Simulation summary

r2SCAN meta-GGA gives cleavage fracture on a (110) plane decorated with Al_Ru substitutional defects in AlRu [Pm-3m, no. 221] (1.99 Al per nm² (1 per 4 primitive surface cells), neutral cell, cut between atomic planes 2.11 Å apart, Ru and Al outermost on both faces) (remark: r2SCAN probably overstates the clean faces' magnetism) a cleavage stress σ at an opening of 0.25 Å (unrelaxed) of 25.5 GPa, a cleavage stress σ at an opening of 0.45 Å (unrelaxed) of 32.7 GPa, a cleavage stress σ at an opening of 0.55 Å (unrelaxed) of 33.4 GPa, a cleavage stress σ at an opening of 0.65 Å (unrelaxed) of 32.8 GPa, a cleavage stress σ at an opening of 0.9 Å (unrelaxed) of 28.0 GPa and a cleavage stress σ at an opening of 1.4 Å (unrelaxed) of 16.0 GPa.
r2SCAN meta-GGA predicts that cleavage fracture on a (10-10) plane decorated with Re_Ta substitutional defects in NTa [P-6m2, no. 187] (WC-type lattice, Re density 2.95 nm⁻² or 1 in 4 primitive plane cells, charge-neutral cell, cut between atomic layers 1.70 Å apart, exposing N on one side and Ta on the other) (remark: r2SCAN probably overstates the clean faces' magnetism) has a cleavage stress σ at an opening of 2.2 Å (unrelaxed) of 2.47 GPa.
r2SCAN meta-GGA gives mode I cleavage on (100) in Ni3Si [Pm-3m, no. 221] (L1₂, split between a mixed Ni+Si plane and a pure Ni plane 1.73 Å apart) (remark: r2SCAN probably overstates the clean faces' magnetism) a cleavage stress σ at an opening of 0.15 Å (unrelaxed) of 20.9 GPa, a cleavage stress σ at an opening of 0.3 Å (unrelaxed) of 32.7 GPa, a cleavage stress σ at an opening of 0.45 Å (unrelaxed) of 38.5 GPa, a cleavage stress σ at an opening of 0.51 Å (unrelaxed) of 38.9 GPa, a cleavage stress σ at an opening of 0.6 Å (unrelaxed) of 38.3 GPa and a cleavage stress σ at an opening of 0.8 Å (unrelaxed) of 35.2 GPa.
r2SCAN meta-GGA predicts that cleavage on the (110) plane of SrO [Fm-3m] (cut between atomic planes 1.82 Å apart, with Sr and O outermost on both sides) has a cleavage stress σ at an opening of 0.15 Å (unrelaxed) of 7.78 GPa, a cleavage stress σ at an opening of 0.3 Å (unrelaxed) of 12.7 GPa, a cleavage stress σ at an opening of 0.45 Å (unrelaxed) of 15.5 GPa, a cleavage stress σ at an opening of 0.6 Å (unrelaxed) of 16.7 GPa, a cleavage stress σ at an opening of 0.68 Å (unrelaxed) of 16.8 GPa and a cleavage stress σ at an opening of 0.8 Å (unrelaxed) of 16.6 GPa.
r2SCAN meta-GGA predicts that cleavage fracture on a (111) plane decorated with Ag_Cu substitutional defects in Cu [Fm-3m, no. 225] (Ag areal density 9.04 nm⁻², i.e. 1 per 2 in-plane primitive cells, uncharged cell, interlayer spacing 2.06 Å at the cut) has a cleavage stress σ at an opening of 0.25 Å (unrelaxed) of 15.1 GPa, a cleavage stress σ at an opening of 0.45 Å (unrelaxed) of 17.8 GPa, a cleavage stress σ at an opening of 0.65 Å (unrelaxed) of 17.0 GPa, a cleavage stress σ at an opening of 0.9 Å (unrelaxed) of 14.4 GPa, a cleavage stress σ at an opening of 1.4 Å (unrelaxed) of 8.76 GPa and a cleavage stress σ at an opening of 2.2 Å (unrelaxed) of 3.32 GPa.
r2SCAN meta-GGA predicts that cleavage fracture on a (100) plane decorated with Cl_N substitutional defects in NTi [Fm-3m, no. 225] (Cl sheet, 2.79 per nm² or 1 per 4 primitive cells of the plane, charge-balanced cell, separation between atomic planes 2.12 Å apart, outermost atoms Ti and N on either side) has a cleavage stress σ at an opening of 2.2 Å (unrelaxed) of 2.39 GPa.
r2SCAN meta-GGA gives mode I cleavage on (10-10) in Cd [P63/mmc, no. 194] (bulk interplanar distance at the cut d = 1.71 Å) a cleavage stress σ at an opening of 0.15 Å (unrelaxed) of 5.47 GPa, a cleavage stress σ at an opening of 0.3 Å (unrelaxed) of 8.34 GPa, a cleavage stress σ at an opening of 0.45 Å (unrelaxed) of 9.43 GPa, a cleavage stress σ at an opening of 0.51 Å (unrelaxed) of 9.52 GPa, a cleavage stress σ at an opening of 0.6 Å (unrelaxed) of 9.37 GPa and a cleavage stress σ at an opening of 0.8 Å (unrelaxed) of 8.30 GPa.
r2SCAN meta-GGA predicts that cleavage fracture on a (0001) plane decorated with Ta_Ru substitutional defects in Ru [P63/mmc, no. 194] (Ta areal density 5.26 nm⁻², i.e. 1 per 3 in-plane primitive cells, uncharged cell, interlayer spacing 2.13 Å at the cut) has a cleavage stress σ at an opening of 2.2 Å (unrelaxed) of 7.67 GPa.
r2SCAN meta-GGA gives mode I cleavage on (111) in Cu3Pt [Pm-3m, no. 221] (L1₂ structure, cleaved between planes 2.13 Å apart, both faces terminated by mixed Cu–Pt layers) a cleavage stress σ at an opening of 1.4 Å (unrelaxed) of 10.7 GPa, a cleavage stress σ at an opening of 1.9 Å (unrelaxed) of 5.60 GPa, a cleavage stress σ at an opening of 2.6 Å (unrelaxed) of 2.12 GPa and a cleavage stress σ at an opening of 3.6 Å (unrelaxed) of 0.51 GPa.
r2SCAN meta-GGA gives mode I cleavage on (110) in CHf [Fm-3m, no. 225] (cleaved between atomic layers 1.64 Å apart, each surface terminated by both Hf and C) a cleavage stress σ at an opening of 0.15 Å (unrelaxed) of 25.7 GPa, a cleavage stress σ at an opening of 0.3 Å (unrelaxed) of 40.9 GPa, a cleavage stress σ at an opening of 0.45 Å (unrelaxed) of 48.4 GPa, a cleavage stress σ at an opening of 0.6 Å (unrelaxed) of 50.6 GPa, a cleavage stress σ at an opening of 0.8 Å (unrelaxed) of 48.7 GPa and a cleavage stress σ at an opening of 1.05 Å (unrelaxed) of 42.5 GPa.
r2SCAN meta-GGA predicts that mode I cleavage on (110) in RuTi [Pm-3m, no. 221] (cleaved between atomic layers 2.17 Å apart, each surface terminated by both Ru and Ti) has a cleavage stress σ at an opening of 1.4 Å (unrelaxed) of 22.7 GPa, a cleavage stress σ at an opening of 1.9 Å (unrelaxed) of 13.3 GPa, a cleavage stress σ at an opening of 2.6 Å (unrelaxed) of 5.53 GPa and a cleavage stress σ at an opening of 3.6 Å (unrelaxed) of 1.40 GPa.
r2SCAN meta-GGA gives mode I cleavage on (01-12) in O2Si [P3121, no. 152] (α-quartz structure, cleaved between atomic planes 0.23 Å apart, O-terminated on one side and Si-terminated on the other) (remark: the indices depend on the axes' setting, which may be turned 180° about c from the usual one) a cleavage stress σ at an opening of 1.4 Å (unrelaxed) of 25.4 GPa, a cleavage stress σ at an opening of 1.9 Å (unrelaxed) of 11.6 GPa, a cleavage stress σ at an opening of 2.6 Å (unrelaxed) of 1.72 GPa and a cleavage stress σ at an opening of 3.6 Å (unrelaxed) of 0.34 GPa.
r2SCAN meta-GGA gives mode I cleavage on (110) in BaO3Ti [P4mm, no. 99] (tetragonal perovskite, cut dividing one atomic layer between the two sides, O outermost on both) (remark: in r2SCAN the structure is unstable, or nearly so, even before it's strained; this cut was chosen for its relaxed work, and a flat one may break fewer bonds) a cleavage stress σ at an opening of 1.05 Å (unrelaxed) of 22.4 GPa, a cleavage stress σ at an opening of 1.4 Å (unrelaxed) of 15.8 GPa, a cleavage stress σ at an opening of 1.9 Å (unrelaxed) of 8.49 GPa, a cleavage stress σ at an opening of 2.6 Å (unrelaxed) of 3.31 GPa and a cleavage stress σ at an opening of 3.6 Å (unrelaxed) of 0.86 GPa.
r2SCAN meta-GGA gives mode I cleavage on (001) in Bi2O2Se [I4/mmm, no. 139] (anti-ThCr2Si2-type structure, cut between atomic planes 1.81 Å apart, with Se outermost on one side and Bi on the other) a cleavage stress σ at an opening of 1.05 Å (unrelaxed) of 14.9 GPa, a cleavage stress σ at an opening of 1.4 Å (unrelaxed) of 13.5 GPa, a cleavage stress σ at an opening of 1.9 Å (unrelaxed) of 9.19 GPa, a cleavage stress σ at an opening of 2.6 Å (unrelaxed) of 3.55 GPa and a cleavage stress σ at an opening of 3.6 Å (unrelaxed) of 1.31 GPa.
r2SCAN meta-GGA gives mode I cleavage on (010) in IrSi [Pnma, no. 62] (MnP structure, setting with c > a > b, interlayer spacing 1.63 Å at the cut, mixed Ir–Si termination on both surfaces) (remark: r2SCAN probably overstates the clean faces' magnetism) a cleavage stress σ at an opening of 0.15 Å (unrelaxed) of 12.9 GPa, a cleavage stress σ at an opening of 0.3 Å (unrelaxed) of 21.5 GPa, a cleavage stress σ at an opening of 0.45 Å (unrelaxed) of 26.8 GPa, a cleavage stress σ at an opening of 0.6 Å (unrelaxed) of 29.4 GPa, a cleavage stress σ at an opening of 0.7 Å (unrelaxed) of 29.9 GPa and a cleavage stress σ at an opening of 0.8 Å (unrelaxed) of 29.5 GPa.
r2SCAN meta-GGA predicts that cleavage through a sheet of Al on Mo sites in the (001) plane of MoSi2 [I4/mmm] (C11b structure, 2.44 Al per nm² or 1 per 4 primitive cells of the plane, neutral cell, cut between atomic planes 1.33 Å apart, with Si outermost on both sides) has a cleavage stress σ at an opening of 2.2 Å (unrelaxed) of 4.08 GPa.